Formula & Symmetry & Case & Theory & Remark & ³¹P A-tensor principal component of least magnitude [MHz] & Intermediate-magnitude principal value of the ³¹P hyperfine tensor [MHz] & Largest-magnitude principal value of the ³¹P hyperfine tensor [MHz] \\
\hline
zinc-blende GaP & F-43m & Si on Ga's site next to interstitial H, charge +1, spin 1/2, about C3v symmetry, nucleus: P with 4 Ga at 2.34 to 2.36 Å, 3.56 Å from the atom with the most spin, mean of 3 alike & DFT-HSE06 & this charge is never the stable one; the isotropic part lacks core polarization & 27.6 & 28.6 & 39.9 \\